Computed values

B2 TiRu, Y-for-Ru substitution (YRu), sublattice concentration 1/16 by MS-PBEl (remark: doubtful: it includes the strain energy of another functional's geometry) => ΔE_sub 4.8 eV
CsLiMgS2 (space group I-4m2), (100) surface, 6.2 Å film by DFT (r2SCAN) => electron affinity 2.4 eV
ScHfPt6 (space group P4/mmm) by DFT (PBEsol) => a 3.970 Å, cell length c 7.930 Å
CoIn6 (space group P4/mmm), Ge-for-In substitution (GeIn) (site 2 of 3), sublattice concentration 1/24 by DFT (r2SCAN) => a 4.423 Å, cell length c 8.165 Å, average nearest-neighbor distance at the 12-coordinate dopant site 3.266 Å, ΔV/V (per-atom volumes) -1.228 %
Sr2CoCuP2 (11-20) surface (space group P-6m2), 3.9 Å slab by HSE12s (remark: doubtful: it includes the strain energy of another functional's geometry) => surface energy σ 0.6 J/m²
Ti2FeIn, (110)-oriented slab, approximately 8 Å thick, indexed in the unit cell of the ordered structure by DFT (r2SCAN) => calculated band gap 0.0 eV
Cd3SSeTe (space group Pm), neutral Se vacancy (site 2 of 2), 24-atom cell by DD-RSH-CAM => calculated max. energy gap near E_F 1.932 eV, calculated energy gap between occupied and unoccupied states 1.932 eV
NiAgCu2Al6 (space group Cm), (010) surface, 4.1 Å film by optPBE-vdW => WF 4.6 eV
SrAu2Ge2 (space group Cmme) by r²SCAN+SOC => N(E) within ~0.4 eV of E_F 0.377 states/eV per atom
SrHOCl (space group P63mc) by HISS => calculated band gap 7.3 eV
CoPd2 (0 0 1) surface (space group C2/m), 5.9 Å slab by hybrid DFT (HSE06) => WF 4.5 eV
Ba4Zn2In (space group R-3m) by PET-OMAD-S (machine-learned potential) => bulk modulus B 16 GPa
Ni2MnGa (space group I4/mmm), (100) surface, 5.6 Å film by MS0 => WF 4.4 eV
YbPd3Pt2 (space group Cmmm) by LAK => N(E) within ~0.4 eV of E_F 0.697 states/eV per atom
Sn5Ge3Si4 (space group P3m1), As-for-Ge substitution (AsGe) (next to 3 Ge and 1 Sn), sublattice concentration 1/9 by SevenNet-0 (machine-learned potential) => ΔE_sub 0.1 eV
BaMgGe (1 1 0) surface (space group P213), 15.3 Å slab by DFT (PBEsol) => ionization potential (IP) 2.6 eV
Be2Hf (11-20) surface (space group P6/mmm), 5.7 Å slab by hybrid DFT (HSE06) => WF 4.4 eV
CuIn5S4Se4 (space group P-42m), P-for-Se substitution (PSe), sublattice concentration 1/8 by DFT (PBEsol) => calculated max. energy gap near E_F 0.514 eV, calculated energy gap between occupied and unoccupied states 0.000 eV [measured: CuIn5S4Se4 (phase not stated): band gap 1.3 eV (film, spray-pyrolysed)]
Ni2PtF8 (space group C2/m) by MACE-MPA-0 (machine-learned potential) (remark: not the ground state) => lowest ω_opt(Γ) (< 0 if imaginary) 70.72 cm-1
Ag3PSe4 (space group Pmn21), Ni-for-Ag substitution (NiAg) (site 2 of 2), sublattice concentration 1/12 by DFT (r2SCAN) => a 7.967 Å, b-axis lattice constant 7.236 Å, cell length c 6.631 Å, average nearest-neighbor distance at the 6-coordinate dopant site 2.719 Å, ΔV/V (per-atom volumes) -2.029 %
Cu3Sn (space group P63/mmc), W-for-Cu substitution (WCu), sublattice concentration 1/18 by optB88-vdW => N(E) within ~0.4 eV of E_F 0.359 states/eV per atom
Ag5Cu (space group Cm), (010) surface, 8.5 Å film by N12 => WF 3.8 eV
NaAlSe2 (space group C2/m), (001) surface, 16.9 Å film by DFT (PBEsol) => electron affinity 3.6 eV
ordered Ga0.4Al0.6N (1 1 0) surface (space group I4/mmm), 8.2 Å slab by DFT (r2SCAN) => ionization potential (IP) 4.7 eV